{"compound": "clean (0001) surface of β-Si₃N₄", "system": "N atom (bonded to 2 C and Hf) of intact adsorbed HfCp(NMe2)3, surface coverage 0.67 nm⁻²", "method": "PBEsol ΔSCF on r2SCAN+rVV10 geometries", "remark": "not checked against measurements; the surface is metastable, as it has a lower form; partly dissociated, with a bond stretched by over 18%; at best metastable, as a reacted form is lower", "nitrogen 1s core-electron binding-energy shift relative to N bonded to 2 C and Hf in gaseous HfCp(NMe2)3, averaged over 3 such atoms [eV]": 0.36}